Calculated properties

ordered In0.6Al0.4As0.4Sb0.6(100) surface [#44], slab thickness = 4.4 Å; PBE; E_vac − E_VBM: 4.80 eV
ZnHg2SeTe2(100) surface [#44], slab thickness = 6.6 Å; PBE+D3(BJ); E_vac − E_VBM: 4.99 eV
SnGeSiN4, slab cut parallel to the (100) plane, ca. 14 Å thick, in the ordered crystal's own setting, outermost Sn sites occupied by Pb; PBE; E_vac − E_VBM: 5.18 eV
GaCaLiAs2(11-20) surface [#156], slab thickness = 6.2 Å; PBEsol; E_vac − E_VBM: 4.41 eV
ordered PbS0.5Te0.5(11-20) surface [#166], slab thickness = 8.9 Å; LDA; E_vac − E_VBM: 4.76 eV
Sn3HfS8, atomically thin sheet; r2SCAN+rVV10; E_vac − E_VBM: 6.97 eV
ordered WSe1.5Te0.5 [#12], atomically thin sheet, thickness 1 layer; rev-vdW-DF2 (remark: doubtful); E_vac − E_VBM: 5.40 eV
lithium arsenide(11-20) surface [#191], slab thickness = 9.0 Å; HSE06@PBE; E_vac − E_VBM: 4.49 eV